Simulation summary

[ωB97M-V//ωB97X-D3(BJ)] gaseous CF3COOH, name: trifluoroacetic acid: ionization energy without geometry relaxation = 11.90 eV, adiabatic ionization potential = 11.40 eV
[PBEsol + Boltzmann transport with a constant relaxation time] BaIn2 in Imma, r2SCAN structure, axes a < b < c (remark: the same calculation in r2SCAN missed its lab check on Hall coefficients for a constant mean free path): ordinary RH (B ∥ a, B → 0, 295 K) = -3.39 ×10⁻¹⁰ m³/C, low-field ordinary Hall constant at 295 K for a field applied along the b direction (positive if hole-like) = -0.526 ×10⁻¹⁰ m³/C, low-field ordinary Hall coeff. (295 K, B ∥ c, n-type negative) = -3.90 ×10⁻¹⁰ m³/C, direction-averaged ordinary low-field Hall coefficient RH at 295 K (negative for electrons) = -2.61 ×10⁻¹⁰ m³/C